DFT results

crystal	symmetry	functional	bulk modulus [GPa]
In2GaF8	C2/m	r²SCAN	106